First-principles data

With GGA-PBEsol, we obtain for Ag3NiPd (space group P2/m) a volume of 14.9 Å³/atom.